Computed values

compound; symmetry; functional; remark; result
Lu₃Ga₃Cr₂O₁₂; No. 230; r²SCAN+U; -; "largest local moment 2.46 μB; volume magnetization μ0M 0.00 T; energy of the lowest non-ferromagnetic order relative to the ferromagnetic state -1 meV per magnetic atom"
TiMnH₄; No. 141; DFT (PBEsol); -; "largest local moment 1.34 μB; volume magnetization μ0M 0.00 T; magnitude of the spin polarisation of the Fermi-level density of states 0.0 %; energy of the lowest non-ferromagnetic order relative to the ferromagnetic state -36 meV per magnetic atom"
MnVS₂; No. 160; r²SCAN+rVV10; -; "largest local moment 3.91 μB; volume magnetization μ0M 0.00 T; energy of the lowest non-ferromagnetic order relative to the ferromagnetic state -259 meV per magnetic atom"
Fe(OH)₂F; No. 8; r2SCAN meta-GGA; -; "largest local moment 3.91 μB; volume magnetization μ0M 0.00 T; energy of the lowest non-ferromagnetic order relative to the ferromagnetic state -62.6 meV per magnetic atom"
W4FeCoB4; P4/m; r2SCAN meta-GGA; -; "largest local moment 2.27 μB; volume magnetization μ0M 0.00 T; magnitude of the spin polarisation of the Fermi-level density of states 0.0 %; energy of the lowest non-ferromagnetic order relative to the ferromagnetic state -5 meV per magnetic atom"
LuMn₆Ge₄Si₂; No. 191; DFT (PBEsol); -; "largest local moment 1.77 μB; volume magnetization μ0M 0.69 T; magnitude of the spin polarisation of the Fermi-level density of states 16 %; energy of the lowest non-ferromagnetic order relative to the ferromagnetic state 7 meV per magnetic atom"
TiVO₄; No. 7; r²SCAN+U; the magnetic order is undecided; "largest local moment 0.87 μB; volume magnetization μ0M 0.21 T; energy of the lowest non-ferromagnetic order relative to the ferromagnetic state 0.0 meV per magnetic atom"
YCr₂Si₂; No. 139; DFT (PBE); -; "largest local moment 1.95 μB; volume magnetization μ0M 0.00 T; magnitude of the spin polarisation of the Fermi-level density of states 0.0 %; energy of the lowest non-ferromagnetic order relative to the ferromagnetic state -153 meV per magnetic atom"
SnMo₂F₈; No. 8; r²SCAN+U; -; "largest local moment 1.74 μB; volume magnetization μ0M 0.00 T; energy of the lowest non-ferromagnetic order relative to the ferromagnetic state -14 meV per magnetic atom"
MnPdF₆; No. 148; r²SCAN+U; -; "largest local moment 2.55 μB; volume magnetization μ0M 0.00 T; energy of the lowest non-ferromagnetic order relative to the ferromagnetic state -1 meV per magnetic atom"
Cs₂HgFeCl₆; No. 225; r²SCAN+rVV10; -; "largest local moment 3.77 μB; volume magnetization μ0M 0.17 T; magnitude of the spin polarisation of the Fermi-level density of states 42 %; energy of the lowest non-ferromagnetic order relative to the ferromagnetic state 93 meV per magnetic atom"
Co₃Se₂S; No. 67; r2SCAN meta-GGA; the magnetic order is undecided; "largest local moment 1.62 μB; volume magnetization μ0M 0.00 T; magnitude of the spin polarisation of the Fermi-level density of states 0.0 %"
NaCaFeF₆; No. 149; r²SCAN+U; the magnetic order is undecided; "largest local moment 4.11 μB; volume magnetization μ0M 0.00 T; energy of the lowest non-ferromagnetic order relative to the ferromagnetic state -0.4 meV per magnetic atom"
Ba₈LaFe; No. 164; DFT (PBEsol); -; "largest local moment 1.26 μB; magnitude of the spin polarisation of the Fermi-level density of states 1 %"
SrEuS2; R-3m; r2SCAN meta-GGA; -; "largest local moment 6.81 μB; volume magnetization μ0M 0.77 T; magnitude of the spin polarisation of the Fermi-level density of states 97 %; energy of the lowest non-ferromagnetic order relative to the ferromagnetic state 3 meV per magnetic atom"
Fr₇Fe₂Cl₁₁; No. 12; r²SCAN+U+rVV10; -; "largest local moment 3.57 μB; volume magnetization μ0M 0.00 T; energy of the lowest non-ferromagnetic order relative to the ferromagnetic state -1.2 meV per magnetic atom"
Fe₂In₂O₅(OH)₂; No. 164; r2SCAN meta-GGA; -; "largest local moment 3.48 μB; volume magnetization μ0M 0.00 T; energy of the lowest non-ferromagnetic order relative to the ferromagnetic state -386 meV per magnetic atom"
Ba3FeS5; I4/mcm; r2SCAN meta-GGA; -; "largest local moment 3.20 μB; volume magnetization μ0M 0.19 T; magnitude of the spin polarisation of the Fermi-level density of states 100 %; energy of the lowest non-ferromagnetic order relative to the ferromagnetic state 41 meV per magnetic atom"
MnSiB; No. 63; DFT (PBE); -; "largest local moment 1.40 μB; volume magnetization μ0M 0.00 T; magnitude of the spin polarisation of the Fermi-level density of states 0.0 %; energy of the lowest non-ferromagnetic order relative to the ferromagnetic state -16 meV per magnetic atom"
LaCrMoO₆; No. 12; r²SCAN+U; -; "largest local moment 2.33 μB; volume magnetization μ0M 0.00 T; energy of the lowest non-ferromagnetic order relative to the ferromagnetic state -24 meV per magnetic atom"
K₃CuF₆; No. 225; r2SCAN meta-GGA; -; "largest local moment 1.23 μB; volume magnetization μ0M 0.00 T; energy of the lowest non-ferromagnetic order relative to the ferromagnetic state -2 meV per magnetic atom"
Ba₃Ni₂O₄(PO₄)₂; No. 12; r²SCAN+U; the magnetic order is undecided; "largest local moment 0.88 μB; volume magnetization μ0M 0.00 T; magnitude of the spin polarisation of the Fermi-level density of states 81 %; energy of the lowest non-ferromagnetic order relative to the ferromagnetic state 4 meV per magnetic atom"
K₂NiAlF₆; No. 139; r²SCAN+U; the magnetic order is undecided; "largest local moment 0.98 μB; volume magnetization μ0M 0.09 T; energy of the lowest non-ferromagnetic order relative to the ferromagnetic state 0.0 meV per magnetic atom"
FeRhAs; No. 62; DFT (PBE); -; "largest local moment 1.85 μB; volume magnetization μ0M 0.54 T; magnitude of the spin polarisation of the Fermi-level density of states 54 %; energy of the lowest non-ferromagnetic order relative to the ferromagnetic state 7.6 meV per magnetic atom"
Cu₃MnFeS₄; No. 121; r2SCAN meta-GGA; -; "largest local moment 4.06 μB; energy of the lowest non-ferromagnetic order relative to the ferromagnetic state -223 meV per magnetic atom"
Sr₂UTe₃; No. 12; DFT (PBE); -; "largest local moment 2.88 μB; volume magnetization μ0M 0.00 T; magnitude of the spin polarisation of the Fermi-level density of states 0.0 %; energy of the lowest non-ferromagnetic order relative to the ferromagnetic state -6 meV per magnetic atom"
U₄RhGa₁₂; No. 229; r2SCAN meta-GGA; -; "largest local moment 2.30 μB; volume magnetization μ0M 0.00 T; magnitude of the spin polarisation of the Fermi-level density of states 0.0 %; energy of the lowest non-ferromagnetic order relative to the ferromagnetic state -76 meV per magnetic atom"
TcMnAs; No. 40; r2SCAN meta-GGA; -; "largest local moment 3.86 μB; volume magnetization μ0M 1.01 T; magnitude of the spin polarisation of the Fermi-level density of states 70 %; energy of the lowest non-ferromagnetic order relative to the ferromagnetic state 26.5 meV per magnetic atom"
BaCrO₂; No. 123; r²SCAN+U+rVV10; -; "largest local moment 2.86 μB; volume magnetization μ0M 0.00 T; energy of the lowest non-ferromagnetic order relative to the ferromagnetic state -185 meV per magnetic atom"
Rb₄OsO₄; No. 12; r2SCAN meta-GGA; -; "largest local moment 0.81 μB; volume magnetization μ0M 0.00 T; energy of the lowest non-ferromagnetic order relative to the ferromagnetic state -1 meV per magnetic atom"
LaBiNi₂O₆; No. 146; r2SCAN meta-GGA; -; "largest local moment 1.38 μB; volume magnetization μ0M 0.00 T; energy of the lowest non-ferromagnetic order relative to the ferromagnetic state -8 meV per magnetic atom"
Zr₃Ti₂Ga₃; No. 193; DFT (PBE); -; "largest local moment 0.39 μB; volume magnetization μ0M 0.00 T; magnitude of the spin polarisation of the Fermi-level density of states 0.0 %; energy of the lowest non-ferromagnetic order relative to the ferromagnetic state 0.0 meV per magnetic atom"